Simulation summary

| Crystal | Method | Remark | ΔE_diss(0 K) [eV] |
|---|---|---|---|
| gas-phase dissociation InH2(NEtMe)⁻ → InH2 + NEtMe⁻ | ωB97M-V//ωB97X-D3(BJ) | not checked against measurements | 2.54 |